Simulation summary

Within PBE0-D3(BJ)/SMD//B3LYP-D4, the aqueous cleavage of the Si-F bond of Si(OH)3-F by water (helped by F⁻) (1 M etchant, 3 more waters treated explicitly, associative channel) (remark: this method missed its lab check) is found to have a Gibbs energy barrier at 25 °C (largest rise from the reactants or any minimum reached first) of 60.0 kJ/mol and a log10 of the Eyring rate per bond in s⁻¹ (25 °C, 1 mol/L of etchant) of 2.3.
Within HSE06, a Ta substitutional on Si (TaSi) in zinc-blende Si0.5Ge0.5 (ordered alloy, lowest-energy configuration for each charge state) (remark: not checked against measurements) is found to have a change in formation energy at a hydrostatic volume change of -1.5% (charge +1, Fermi level at the valence band top) of -29 meV, a change in formation energy at -2% biaxial strain in the (001) plane in the most favourable orientation (charge +1, Fermi level at the valence band top) of -164 meV, a change in formation energy at -1% strain under uniaxial stress along [110] in the most favourable orientation (charge +1, Fermi level at the valence band top) of -30 meV and a change in formation energy at +1% strain under uniaxial stress along [110] in the most favourable orientation (charge +1, Fermi level at the valence band top) of -29 meV.
Within LDA, rock-salt MgO with 2 Be for Mg in 16 formula units (one quasi-random cell, (001) film at 0% biaxial strain, space group Cm, pseudocubic axes a ≤ b) (remark: the same calculation in r2SCAN+rVV10 missed its lab check; r2SCAN+rVV10 missed a lab check of how strain shifts anatase's soft mode) is found to have a soft-mode frequency along a of 461 cm-1, a soft-mode frequency along b of 403 cm-1, a soft-mode frequency along c of 449 cm-1, a soft-mode share of the ionic permittivity along a of 0.13, a soft-mode share of the ionic permittivity along b of 0.19 and a soft-mode share of the ionic permittivity along c of 0.10.
gaseous Ge(SH)3 (name: tris(sulfanyl)germanium) was studied in ωB97M-V//ωB97X-D3(BJ), where its S 3p share of the extra electron's orbital in the relaxed anion equals 46 %, its Ge 4p share of the extra electron's orbital in the relaxed anion equals 30 %, its Ge 4s share of the extra electron's orbital in the relaxed anion equals 19 % and its root-mean-square radius of the extra electron's orbital in the relaxed anion equals 2.2 Å.
An unsupported (100) film with a thickness of 0.72 nm, made of Cu [Fm-3m] (4-layer slab) was studied in PBEsol on rescaled r²SCAN geometries, where its density of states at the Fermi level equals 0.340 states/(eV atom).
Ta [Im-3m] (tensile loading in the [110] direction, uniaxial stress state) was studied in r2SCAN (remark: past the first instability in r2SCAN), where its volume change (at 40% tensile strain) equals 22.4 %.
Within r²SCAN+rVV10, one Kr atom in amorphous hydrogenated silicon carbonitride (a-SiCN:H) containing 39 at.% hydrogen (Si36N22C28H54 model) (diffusion bottleneck in a single cell, its center 2 Å from the closest atom of the guest-free glass, closest contact d(Kr–H) = 2.26 Å) (remark: the glass is a bond-switching model) is found to have a length of the hop over the barrier of 5.5 Å, a largest net move of an atom of the glass in the hop over the barrier of 2.2 Å, a barrier of that single hop from its shallower side (at coarser settings) of 0.49 eV and a barrier of that single hop from its deeper side (at coarser settings) of 0.84 eV.
Within scalar-relativistic CCSD(T), an isolated pair of neutral Ru and Cd atoms (lowest electronic state found, spin-unrestricted) (remark: unlike r2SCAN's) is found to have a net number of unpaired spins (1.2 Å apart) of 2, a net number of unpaired spins (1.6 Å apart) of 0.00 and a net number of unpaired spins (2.2 Å apart) of 2.
Within optB86b-vdW, a 5-layer stack of MoS2 in AbA BcB CaC AbA BcB stacking (sites lettered from the bottom, anions in capitals) (remark: not checked against measurements) is found to have a lattice constant (fixed at the lone layer's) of 3.161 Å, an interlayer binding energy (per interface) of 25.23 meV/Å², an electrostatic potential step (vacuum above minus below) of -238.2 mV and an out-of-plane 2D polarization (positive upward) of -2.109 pC/m.
cyclo[C(CHCH3)CHCHCHCH] adsorbed on Si-terminated CoSi2(111) precovered with 16.1 Si per nm² (periodic surface cell of 1.49 square nanometres) was studied in rev-vdW-DF2, where its net Bader charge on the adsorbate equals -1.08 e, its work function change on adsorption equals -0.49 eV and its highest harmonic wavenumber of the adsorbate equals 3131 cm-1.
the gas-phase dissociative electron attachment e⁻ + Mo(O)Et → MoO + C2H5⁻ was studied in B2GP-PLYP-D3(BJ)//ωB97X-D3(BJ) (remark: not checked against measurements), where its thermochemical threshold energy at 0 K equals 3.08 eV.
Within HSE06 ΔSCF on r²SCAN geometries, a N self-interstitial (N_i) in zinc-blende BN (charge -1, atom: N with 1 N at 1.31 Å and 2 B at 1.39 Å, part of the defect) (remark: such values missed their lab check) is found to have a core-level N 1s binding-energy shift (relative to the perfect crystal) of -3.20 eV.